clean GaAs(110), strained by −3.0% in its plane, neutral Sb atom on As's site, 1.27 nm² cell by r2SCAN+rVV10 (remark: this method missed its lab check) → segregation energy from the sixth atomic layer to the top atomic layer (negative if favourable) -0.50 eV, segregation energy from the sixth atomic layer to the second atomic layer (negative if favourable) -0.10 eV, segregation energy from the sixth atomic layer to the third atomic layer (negative if favourable) -0.11 eV, segregation energy from the sixth atomic layer to the fourth atomic layer (negative if favourable) -0.01 eV
LaF₃ (0001), ligand transfer F* + SiCl3(CH3) → Cl* + SiFCl2(CH3), which hands Cl to a top La atom (originally bonded to 9 F), surface area of 1.33 nm² per cell by transition-state theory on rev-vdW-DF2//r2SCAN+rVV10 (remark: r2SCAN+rVV10 missed its lab check on barriers; other bonds change too; this method's largest rise lies between other states) → log10 of the rate constant of crossing the barrier in s⁻¹ (from the adsorbed state, 150 °C) 10.5, log10 of the rate constant of crossing the barrier in s⁻¹ (from the adsorbed state, 250 °C) 10.9, log10 of the rate constant of crossing the barrier in s⁻¹ (from the adsorbed state, 350 °C) 11.2
(101̄0) face of beta-Si₃N₄ carrying 4.5 NH₂ sites and 4.5 NH sites per nm², band of the N-H stretch of hydrogen-bonded NH bonded to two Si (one mode per cell) at the reacting site after the step N-H* + SiMe3(NMe2) → N-SiMe3* + HNMe2, in-plane cell area of 1.3 nm² by rev-vdW-DF2 (remark: the product may have lower forms) → mean length of the stretching bonds 1.035 Å
bare AlN(10-10), ordered monolayer of the carboxylic acid C13H23F3O2 (R-COOH → RCOO* + H*, R = 12,12,12-trifluorododecyl, H* on a surface anion) by BEEF-vdW on rev-vdW-DF2 geometries (remark: this kind of calculation missed its lab check) → packing density with the lowest energy per molecule (out of 2.59, 3.24 and 4.32) 3.24 molecules/nm²
amorphous In-Ga-Zn oxide (In:Ga:Zn = 5:1:3), In atom (neighbours O at 2.05, 2.11, 2.15 and 2.18 Å; H at 1.77 Å; nearest metal Zn at 3.18 Å; 1.77 Å from the defect) at interstitial H (charge -1; as H on metal; nearest metals In at 1.8 Å, In at 2.0 Å, Zn at 2.5 Å, Zn at 2.7 Å and In at 2.9 Å) by LAK on r2SCAN geometries (remark: such values missed their lab check, which had only other elements; a learned potential made the glass; usually not the lowest form at this charge; the sign means little, as η is near 1) → quadrupole coupling C_Q of ¹¹⁵In -351 MHz, field-gradient asymmetry η 0.90
gaseous MnCp(CO)2(PH3), name: dicarbonyl(cyclopentadienyl)(phosphine)manganese by binary-encounter-Bethe (BEB) theory on Hartree-Fock orbitals with an ωB97M-V threshold (remark: not checked against measurements; its ionization threshold is unsure) → total electron-impact ionization cross section at 50 eV 21.0 Å², total electron-impact ionization cross section at 70 eV 22.9 Å², total electron-impact ionization cross section at 100 eV 23.0 Å², total electron-impact ionization cross section at 200 eV 19.1 Å², total electron-impact ionization cross section at 500 eV 11.7 Å², total electron-impact ionization cross section at 1000 eV 7.21 Å²
ZrC [Fm-3m], Nb migration by the interstitial mechanism by PBEsol on r2SCAN geometries (remark: not checked against measurements) → migration barrier (in all three dimensions) 1.29 eV, solution energy at the highest saddle (against bulk Nb) 9.91 eV
c-BN, Mn_{B} defect, charge +1, spin 1/2, about D2d symmetry, nucleus: N with 3 B at 1.55 to 1.57 Å and 1 Mn at 1.75 Å, 1.75 Å from the atom with the most spin, mean of 4 alike by r2SCAN on HSE06 geometries (remark: the sign means little, as η is near 1) → quadrupole coupling eQVzz/h of ¹⁴N -0.20 MHz
Ti(CH3CH(CH3)O)4 adsorbed on Si-terminated C54-TiSi2(111) precovered with 7.7 Cl per nm², 1.82 nm² cell by optB88-vdW//rev-vdW-DF2 (remark: the same calculation in rev-vdW-DF2 missed its lab check on clean surfaces; the surface itself rearranges; an adsorbed state may be short-lived; may include a further rebuilding of the surface; the clean surface was searched harder than the layer; it binds differently on the clean surface) → change in adsorption energy from the clean surface (positive if weaker) 1.08 eV
wurtzite GaN [P63mc], In on Ga's site next to a vacancy of Ga, charge 0, spin 3/2, about Cs symmetry, nucleus: N with 3 Ga at 1.92 to 1.93 Å, 3.61 Å from the atom with the most spin, mean of 2 alike by PBEsol on HSE06 geometries → isotropic ¹⁴N hyperfine coupling a 8.44 MHz, axial ¹⁴N hyperfine coupling b (A∥ = a + 2b) 9.62 MHz, quadrupole coupling eQVzz/h of ¹⁴N 2.41 MHz, net spin on the atom (in its Voronoi cell) 0.646 electrons
(111)-oriented germanium in which every top surface atom carries one H atom, etch step (*Ge)2Ge(OH)2 + H2O(g) → (*Ge)Ge(OH)3 + *GeH (H2O breaking the Ge-Ge back bond; once the site has reacted with 1 H2O), simulation cell of 1.25 nm² by RPBE//r2SCAN+rVV10 (remark: not checked against measurements) → adsorption energy before reaction (negative if bound) -0.24 eV, reaction energy (from the separated reactants to the product) 0.64 eV
pristine (1̄11) facet of m-HfO₂, surface Hf atom (bonded to 6 O, and to O of the adsorbate; 1.4 Å below the adsorbate-free surface's top heavy atom; one of 2 alike) beside reacted EtCOOH (split into C3H5O2 (on Hf) and H (on O)), surface coverage 0.76 nm⁻² by r2SCAN ΔSCF on r2SCAN+rVV10 geometries (remark: its lab check passed, but had no case like this; other products may be lower; less sure for a transition metal in a compound) → core-level Hf 4f7/2 binding-energy shift (relative to the substrate's own line) -0.01 eV, initial-state part of the Hf 4f7/2 shift (relative to the substrate's own line) -0.10 eV, final-state (screening) part of the Hf 4f7/2 shift (relative to the substrate's own line) 0.09 eV